DFT results

wurtzite AlN (P63mc), C on N's site, neutral, 1 unpaired electron, 1e20 defects/cm³
functional: r2SCAN + T-matrix and Boltzmann transport
remark: this method missed its lab check; leaves out scattering by the defect's spin or reorientation
mode-averaged phonon-defect scattering rate at ν = 2 THz: 15 ns⁻¹
mode-averaged phonon-defect scattering rate at ν = 3 THz: 170 ns⁻¹
mode-averaged phonon-defect scattering rate at ν = 4 THz: 310 ns⁻¹
mode-averaged phonon-defect scattering rate at ν = 6 THz: 120 ns⁻¹
mode-averaged phonon-defect scattering rate at ν = 8 THz: 69 ns⁻¹
mode-averaged phonon-defect scattering rate at ν = 12 THz: 59 ns⁻¹

monoclinic gallia, calcium-on-gallium substitution (Ca_Ga), octahedral Ga site, -1 charge state, free-carrier scattering neglected, defect concentration 1×10²⁰ cm⁻³
functional: HSE06 (partly with r2SCAN force constants) + T-matrix and Boltzmann transport
remark: the same calculation in r2SCAN missed its lab check on dopants that give free carriers; the defect's scattering is probably a little low
mode-averaged phonon-defect scattering rate at ν = 1.5 THz: 1.2 ns⁻¹
mode-averaged phonon-defect scattering rate at ν = 2 THz: 4.3 ns⁻¹
mode-averaged phonon-defect scattering rate at ν = 3 THz: 23 ns⁻¹
mode-averaged phonon-defect scattering rate at ν = 4 THz: 46 ns⁻¹
mode-averaged phonon-defect scattering rate at ν = 6 THz: 52 ns⁻¹

zinc-blende GaAs (F-43m), interstitial W, neutral, 1e20 defects/cm³
functional: PBEsol (partly with r2SCAN force constants) + T-matrix and Boltzmann transport
remark: the same calculation in r2SCAN missed its lab check; from a small supercell, whose images affect the defect strongly; the force constants are rough
mode-averaged phonon-defect scattering rate at ν = 0.5 THz: 0.20 ns⁻¹
mode-averaged phonon-defect scattering rate at ν = 1 THz: 6.6 ns⁻¹
mode-averaged phonon-defect scattering rate at ν = 1.5 THz: 250 ns⁻¹
mode-averaged phonon-defect scattering rate at ν = 2 THz: 120 ns⁻¹
mode-averaged phonon-defect scattering rate at ν = 3 THz: 120 ns⁻¹
mode-averaged phonon-defect scattering rate at ν = 4 THz: 31 ns⁻¹

3C-SiC (F-43m), interstitial Ti, charge +4, no free-carrier scattering, 1e20 defects/cm³
functional: HSE06 (partly with r2SCAN force constants) + T-matrix and Boltzmann transport
remark: the same calculation in r2SCAN missed its lab check on dopants that give free carriers; the defect's scattering is probably a little low; from a small supercell, whose images affect the defect strongly
mode-averaged phonon-defect scattering rate at ν = 2 THz: 0.33 ns⁻¹
mode-averaged phonon-defect scattering rate at ν = 3 THz: 2.0 ns⁻¹
mode-averaged phonon-defect scattering rate at ν = 4 THz: 7.6 ns⁻¹
mode-averaged phonon-defect scattering rate at ν = 6 THz: 62 ns⁻¹
mode-averaged phonon-defect scattering rate at ν = 8 THz: 260 ns⁻¹
mode-averaged phonon-defect scattering rate at ν = 12 THz: 220 ns⁻¹

Si (elemental silicon), silver on a lattice site (Ag_Si), 1E20 defects/cc, defect charge +1, free-carrier scattering off
functional: HSE06 (partly with r2SCAN force constants) + T-matrix and Boltzmann transport
remark: the same calculation in r2SCAN missed its lab check on dopants that give free carriers; rough, as its electronic state depends on the k-points; rough, as an atom is too loosely held to be harmonic; the force constants are rough
mode-averaged phonon-defect scattering rate at ν = 1 THz: 15 ns⁻¹
mode-averaged phonon-defect scattering rate at ν = 1.5 THz: 82 ns⁻¹
mode-averaged phonon-defect scattering rate at ν = 2 THz: 300 ns⁻¹
mode-averaged phonon-defect scattering rate at ν = 3 THz: 280 ns⁻¹
mode-averaged phonon-defect scattering rate at ν = 4 THz: 170 ns⁻¹
mode-averaged phonon-defect scattering rate at ν = 6 THz: 160 ns⁻¹

ZnO (zinc monoxide), copper interstitial (Cu_i), 1E20 defects/cc, defect charge +1, free-carrier scattering off
functional: PBEsol (partly with r2SCAN force constants) + T-matrix and Boltzmann transport
remark: the same calculation in r2SCAN missed its lab check on dopants that give free carriers; the defect's scattering is probably a little low
mode-averaged phonon-defect scattering rate at ν = 1.5 THz: 55 ns⁻¹
mode-averaged phonon-defect scattering rate at ν = 2 THz: 58 ns⁻¹
mode-averaged phonon-defect scattering rate at ν = 3 THz: 66 ns⁻¹
mode-averaged phonon-defect scattering rate at ν = 4 THz: 61 ns⁻¹

cubic boron monophosphide, fluorine-on-phosphorus substitution (F_P), 1 x 10^20 uncharged defects per cm³, fluorine relaxed away from the ideal site
functional: r2SCAN + T-matrix and Boltzmann transport
remark: this method missed its lab check
mode-averaged phonon-defect scattering rate at ν = 1.5 THz: 0.23 ns⁻¹
mode-averaged phonon-defect scattering rate at ν = 2 THz: 0.81 ns⁻¹
mode-averaged phonon-defect scattering rate at ν = 3 THz: 6.4 ns⁻¹
mode-averaged phonon-defect scattering rate at ν = 4 THz: 140 ns⁻¹
mode-averaged phonon-defect scattering rate at ν = 6 THz: 110 ns⁻¹
mode-averaged phonon-defect scattering rate at ν = 8 THz: 130 ns⁻¹

BN (F-43m), H on N's site, charge +1, 1 unpaired electron, no free-carrier scattering, 1e20 defects/cm³
functional: PBEsol (partly with r2SCAN force constants) + T-matrix and Boltzmann transport
remark: the same calculation in r2SCAN missed its lab check on dopants that give free carriers; the defect's scattering is probably a little low; leaves out scattering by the defect's spin or reorientation; from a small supercell, whose images affect the defect strongly
mode-averaged phonon-defect scattering rate at ν = 3 THz: 0.90 ns⁻¹
mode-averaged phonon-defect scattering rate at ν = 4 THz: 3.2 ns⁻¹
mode-averaged phonon-defect scattering rate at ν = 6 THz: 21 ns⁻¹
mode-averaged phonon-defect scattering rate at ν = 8 THz: 97 ns⁻¹
mode-averaged phonon-defect scattering rate at ν = 12 THz: 270 ns⁻¹
mode-averaged phonon-defect scattering rate at ν = 16 THz: 180 ns⁻¹

α-aluminium oxide (No. 167), cadmium-on-aluminum substitution (Cd_Al), 1E20 defects/cc, defect charge -1, free-carrier scattering off
functional: r2SCAN + T-matrix and Boltzmann transport
remark: this method missed its lab check on dopants that give free carriers; the defect's scattering is probably a little low
mode-averaged phonon-defect scattering rate at ν = 2 THz: 1.9 ns⁻¹
mode-averaged phonon-defect scattering rate at ν = 3 THz: 54 ns⁻¹
mode-averaged phonon-defect scattering rate at ν = 4 THz: 240 ns⁻¹
mode-averaged phonon-defect scattering rate at ν = 6 THz: 92 ns⁻¹
mode-averaged phonon-defect scattering rate at ν = 8 THz: 100 ns⁻¹
mode-averaged phonon-defect scattering rate at ν = 12 THz: 160 ns⁻¹

MgO (Fm-3m), interstitial Li, charge +1, no free-carrier scattering, 1e20 defects/cm³
functional: r2SCAN + T-matrix and Boltzmann transport
remark: this method missed its lab check on dopants that give free carriers; the defect's scattering is probably a little low
mode-averaged phonon-defect scattering rate at ν = 2 THz: 2.8 ns⁻¹
mode-averaged phonon-defect scattering rate at ν = 3 THz: 16 ns⁻¹
mode-averaged phonon-defect scattering rate at ν = 4 THz: 50 ns⁻¹
mode-averaged phonon-defect scattering rate at ν = 6 THz: 110 ns⁻¹
mode-averaged phonon-defect scattering rate at ν = 8 THz: 140 ns⁻¹
mode-averaged phonon-defect scattering rate at ν = 12 THz: 190 ns⁻¹

argutite (germanium oxide), chlorine-on-oxygen substitution (Cl_O), 1E20 defects/cc, defect charge +1, free-carrier scattering off
functional: HSE06 (partly with r2SCAN force constants) + T-matrix and Boltzmann transport
remark: the same calculation in r2SCAN missed its lab check on dopants that give free carriers; the defect's scattering is probably a little low; rough, as an atom is too loosely held to be harmonic
mode-averaged phonon-defect scattering rate at ν = 1.5 THz: 6.6 ns⁻¹
mode-averaged phonon-defect scattering rate at ν = 2 THz: 200 ns⁻¹
mode-averaged phonon-defect scattering rate at ν = 3 THz: 6.2 ns⁻¹
mode-averaged phonon-defect scattering rate at ν = 4 THz: 17 ns⁻¹
mode-averaged phonon-defect scattering rate at ν = 6 THz: 57 ns⁻¹
mode-averaged phonon-defect scattering rate at ν = 8 THz: 50 ns⁻¹

cubic BAs (F-43m), Sb on B's site, charge +2, no free-carrier scattering, 1e20 defects/cm³
functional: PBEsol (partly with r2SCAN force constants) + T-matrix and Boltzmann transport
remark: the same calculation in r2SCAN missed its lab check on dopants that give free carriers; from a small supercell, whose images affect the defect strongly
mode-averaged phonon-defect scattering rate at ν = 1.5 THz: 1.2 ns⁻¹
mode-averaged phonon-defect scattering rate at ν = 2 THz: 7.0 ns⁻¹
mode-averaged phonon-defect scattering rate at ν = 3 THz: 270 ns⁻¹
mode-averaged phonon-defect scattering rate at ν = 4 THz: 70 ns⁻¹
mode-averaged phonon-defect scattering rate at ν = 6 THz: 54 ns⁻¹
mode-averaged phonon-defect scattering rate at ν = 8 THz: 36 ns⁻¹

GaN (gallium mononitride), fluorine-on-nitrogen substitution (F_N), 1E20 defects/cc, defect charge +2, free-carrier scattering off
functional: r2SCAN + T-matrix and Boltzmann transport
remark: this method missed its lab check on dopants that give free carriers; the defect's scattering is probably a little low
mode-averaged phonon-defect scattering rate at ν = 1 THz: 0.059 ns⁻¹
mode-averaged phonon-defect scattering rate at ν = 1.5 THz: 0.35 ns⁻¹
mode-averaged phonon-defect scattering rate at ν = 2 THz: 1.5 ns⁻¹
mode-averaged phonon-defect scattering rate at ν = 3 THz: 44 ns⁻¹
mode-averaged phonon-defect scattering rate at ν = 4 THz: 82 ns⁻¹
mode-averaged phonon-defect scattering rate at ν = 6 THz: 71 ns⁻¹

rutile tin(IV) oxide (No. 136), indium-on-tin substitution (In_Sn), 1E20 defects/cc, defect charge -1, free-carrier scattering off
functional: HSE06 (partly with r2SCAN force constants) + T-matrix and Boltzmann transport
remark: the same calculation in r2SCAN missed its lab check on dopants that give free carriers; the defect's scattering is probably a little low
mode-averaged phonon-defect scattering rate at ν = 1.5 THz: 0.095 ns⁻¹
mode-averaged phonon-defect scattering rate at ν = 2 THz: 0.35 ns⁻¹
mode-averaged phonon-defect scattering rate at ν = 3 THz: 7.2 ns⁻¹
mode-averaged phonon-defect scattering rate at ν = 4 THz: 14 ns⁻¹
mode-averaged phonon-defect scattering rate at ν = 6 THz: 21 ns⁻¹
mode-averaged phonon-defect scattering rate at ν = 8 THz: 49 ns⁻¹

C (Fd-3m), interstitial W, neutral, 1e20 defects/cm³
functional: PBEsol (partly with r2SCAN force constants) + T-matrix and Boltzmann transport
remark: the same calculation in r2SCAN missed its lab check; from a small supercell, whose images affect the defect strongly
mode-averaged phonon-defect scattering rate at ν = 4 THz: 62 ns⁻¹
mode-averaged phonon-defect scattering rate at ν = 6 THz: 780 ns⁻¹
mode-averaged phonon-defect scattering rate at ν = 8 THz: 110 ns⁻¹
mode-averaged phonon-defect scattering rate at ν = 12 THz: 82 ns⁻¹
mode-averaged phonon-defect scattering rate at ν = 16 THz: 180 ns⁻¹
mode-averaged phonon-defect scattering rate at ν = 24 THz: 170 ns⁻¹

monoclinic ZrO2 (P21/c), In on Zr's site, charge -1, no free-carrier scattering, 1e20 defects/cm³
functional: PBEsol (partly with r2SCAN force constants) + T-matrix and Boltzmann transport
remark: the same calculation in r2SCAN missed its lab check on dopants that give free carriers; the defect's scattering is probably a little low; the host's anharmonic force constants fit less well than usual
mode-averaged phonon-defect scattering rate at ν = 1.5 THz: 0.90 ns⁻¹
mode-averaged phonon-defect scattering rate at ν = 2 THz: 3.0 ns⁻¹
mode-averaged phonon-defect scattering rate at ν = 3 THz: 25 ns⁻¹
mode-averaged phonon-defect scattering rate at ν = 4 THz: 47 ns⁻¹
mode-averaged phonon-defect scattering rate at ν = 6 THz: 41 ns⁻¹
mode-averaged phonon-defect scattering rate at ν = 8 THz: 59 ns⁻¹